According to r²SCAN, La₃Zn₂Al in P4/mmm, tetragonal has a formation energy per atom of -0.34 eV/atom.

At the HSE level, Si₂C₃ in C2/m, monoclinic shows an average distance from Si to its 2 nearest neighbors of 1.868 angstrom.

At the PET-MAD-S 1.6 (machine-learned potential) level, Ga₄Al₂SbAs₅ in C2, monoclinic shows a formation energy per atom of 0.02 eV/atom.

According to vdW-DF2, Nb₄Co₄Ga₂BiSb in I-4, tetragonal (remark: doubtful) has an electron effective mass m* of 0.31 m₀.

At the HSEsol+SOC level, PbMg4Te2Se3 in Cm shows a V/N of 30.3 A^3/atom.

At the PET-OMat-S (machine-learned potential) level, half-Heusler DyPdBi (remark: not the ground state) shows a V/N of 25.4 A^3/atom.

At the GGA-PBEsol level, BaSrCa₂Si₂ in Pmn2₁, orthorhombic shows a formation energy per atom of -0.46 eV/atom.

According to GGA-PBEsol, Mg₃PCl₃ in Pm-3m, cubic has a polarization-averaged long-wavelength refractive index of 2.139 and a birefringence (ne − no) of 0.000.

According to PET-MAD-S 1.6 (machine-learned potential), LuN (lutetium nitride) in F-43m, cubic has a κl,avg (300 K) of 69.41 W/(m·K) and an orientation-averaged phonon thermal conductivity at 300 K for isotopically pure material of 69.46 W/(m·K).

At the GGA-PBEsol level, Zn2InGa3O8 in R-3m shows a compression modulus of 173 GPa.

At the rVV10 level, MoTlOCl₄ in C2, monoclinic shows a formation energy per atom of -1.38 eV/atom.

At the HSE06+BSE level, lime (calcium oxide) (+4.5% shear strain between [110] and [001]) shows a binding energy E_bind of the lowest momentum-direct exciton of 0.478 eV, an excitation energy of the lowest-lying bright excitonic state of 5.059 eV and an index of refraction at 589 nm (excitons included) of 2.026. In experiments on unstrained CaO (Fm-3m), the refractive index is 1.838 (free lime in clinker).